Calculations on tetragonal Au3In3N2Sb2 [P4mm] with r2SCAN meta-GGA yield a density of states within about 0.2 eV of the Fermi energy of 0.369 states/eV per atom. Calculations on monoclinic molybdenum titanium nitride (Mo3Ti4N7) [C2/m] with r2SCAN meta-GGA yield a formation enthalpy of -1.27 eV/atom. Calculations on an isolated sheet of Ge2PBr (isotropic in-plane strain of -1%) with HSE03 yield a VBM depth below vacuum of 5.46 eV. Calculations on tetragonal Ag4AsI [I4/mmm] with DFT (PBE) yield a volume per atom of 23.9 Å³/atom. Calculations on tetragonal YbNi2SiGe [I4mm] (strained +6.75% in shear between [100] and [001]) with DFT (PBE) yield a mean nearest-neighbour (NN) spacing of 2.434 Å, a distance from silicon to the closest atom in its first coordination shell of 2.274 Å and a longest Si bond length in the first coordination shell of 2.531 Å. With DFT (PBEsol), we obtain for β-Sn3N4 [P63/m] (+2% biaxial strain in the (0001) plane) a volume per atom of 17.1 Å³/atom. With PBE+U, we obtain for EuPt4Tl2In2 [P63/mmc] a net magnetic moment μ of 0.78 μB/atom. Calculations on trigonal In4PAs2Sb [P3m1] (P3m1 ordering, 40% unlike pairs) with AM05 (remark: doubtful: it includes the strain energy of another functional's geometry) yield an energy per atom referenced to the P3m1-ordered phase with 20% unlike pairs of -0.170 meV per atom.